Simulation summary

AgTaO3 (C2/m) by PBEsol (remark: doubtful: two programs disagree under PBEsol) => imaginary part of the refractive index at 193 nm 1.161
BiAlF6 (R-3) by r2SCAN (remark: doubtful: two programs disagree under PBEsol) => imaginary part of the refractive index at 193 nm 0.259
Hf2ZrSiO8 (P-42m) by PBEsol (remark: doubtful: two programs disagree under PBEsol) => imaginary part of the refractive index at 193 nm 0.791
ScB3N4 (Amm2), Imm2 order by SCAN (remark: doubtful: a label or description may not fit the structure that was computed) => imaginary part of the refractive index at 193 nm 1.008
Na2BeGeP2 (P3m1) by AK13 => imaginary part of the refractive index at 193 nm 1.959, directionally averaged long-wavelength refractive index 2.508, optical birefringence (extraordinary minus ordinary) -0.716
Cu2ZnSiSSe3 (Cm) by PBEsol => imaginary part of the refractive index at 193 nm 2.081
SrAl2PtO6 (R-3) by PBEsol => imaginary part of the refractive index at 193 nm 0.975
Pb6S2SeTe3 (C2/m) by PBEsol => imaginary part of the refractive index at 193 nm 1.433
TaRu (P4/mmm) by PBEsol (remark: doubtful: two programs disagree under PBEsol) => imaginary part of the refractive index at 193 nm 2.914
NaHTe (P4/nmm) by LDA => imaginary part of the refractive index at 193 nm 1.821
beryllia (P42/mnm), under biaxial strain of +3% in the (100) plane by HSE06+BSE => imaginary part of the refractive index at 193 nm 0.000
K3Mg2F7 (I4/mmm) by G0W0+BSE => imaginary part of the refractive index at 193 nm 0.000
In2TaNbO8 (P2) by r2SCAN (remark: doubtful: two programs disagree under PBEsol) => imaginary part of the refractive index at 193 nm 1.319
Al4TeSe5 (C2) by PBEsol => imaginary part of the refractive index at 193 nm 2.739
LiSeAsS (Cm) by LDA => imaginary part of the refractive index at 193 nm 1.846
Cs6TaNbS8 (P-43m) by PBEsol => imaginary part of the refractive index at 193 nm 1.379
NaK3ZrSe2S2 (Cmm2) by PBEsol => imaginary part of the refractive index at 193 nm 0.731
double perovskite Sr2AlTaO6 (Fm-3m) by HSE06 (remark: doubtful: two programs disagree under PBEsol) => imaginary part of the refractive index at 193 nm 0.488
Rb2Al2As2O (C2/m) by PBEsol => imaginary part of the refractive index at 193 nm 2.034
InSbSSe2 (P3m1) by rev-vdW-DF2 => imaginary part of the refractive index at 193 nm 1.586
AlB4N5 (Imm2) by PBEsol => imaginary part of the refractive index at 193 nm 0.081
BaSiF6 (R-3) by PBEsol => imaginary part of the refractive index at 193 nm 0.000
K2Hf2O5 (C2/m) by PBEsol (remark: doubtful: two programs disagree under PBEsol) => imaginary part of the refractive index at 193 nm 0.859
lutetium(III) sulfide (Fddd) by r2SCAN (remark: doubtful) => imaginary part of the refractive index at 193 nm 1.465